Simulation summary

Calculations on ZrTi2 (P6/mmm) (+1.5% equibiaxial strain in (0001)) with PBEsol (remark: without LO-TO splitting) yield a highest zone-center phonon of 188 cm⁻¹.

With PBEsol, we obtain for ZrSn3S8 (R-3m) a volume of 23.0 Å³ per atom.

Calculations on Sr2ZnBi2 (Ibam) (+2.4% uniaxial strain along [001]) with PBE+D3 yield an energy relative to the unstrained cell of 2.939 meV/atom and a uniaxial stress, positive in tension of 1.108 GPa.

Calculations on ordered Ba0.5Sr0.5ZrO3 (P4/mmm) (+2.4% equibiaxial strain in (001)) with LDA (remark: doubtful) yield a hole mass (harmonic mean over directions) of 1.264 m_e.

With PBEsol, we obtain for NiCoPt2 (Cmmm) (-1% equibiaxial strain in (010)) a magnetic moment of 0.81 μB per atom.

Calculations on GaAl2Sb2As (Imm2) with PBE yield an electron effective mass of 0.04 electron masses.

As measured, GaN (F-43m) has a band gap of 3.3 eV (zincblende, 0 K, direct). Calculations on zincblende gallium(III) nitride (F-43m) with GLLB-SC yield a computed band gap of 2.68 eV.

Calculations on CrFePt2Ni4 (Pmmm) with PET-OMat-S (machine-learned potential) (remark: without LO-TO splitting) yield a highest zone-center phonon of 255 cm⁻¹.